Q: What does PET-OMat-S (machine-learned potential) give for Al3 Au1 Cu1 Ni1 Zr3 (space group P-6, hexagonal)?
A: The bulk modulus is 123 GPa.

In experiments on Cu1 In1 Te2 (I-42d), the Young's modulus is 64 GPa (chalcopyrite, ultrasound).
Q: What does PET-OMAD-S (machine-learned potential) give for Cu1 In1 Te2 (space group I-42d, tetragonal)?
A: The shear modulus (Hill average) is 18.21 GPa, the Young's modulus (Hill average) is 48.56 GPa, the elastic constant C11 is 62.57 GPa, the elastic constant C12 is 41.10 GPa, the elastic constant C13 is 41.37 GPa and the elastic constant C33 is 63.34 GPa.

Task: estimate the HSE06 result for Ag1 Au1 Ba2 O4 (space group C2/m, monoclinic).
Answer: calculated band gap 2.57 eV

Task: estimate the PET-MAD-S 1.6 (machine-learned potential) result for KTlSi (space group P-6m2) (remark: without LO-TO splitting).
Answer: highest zone-center phonon 268 cm-1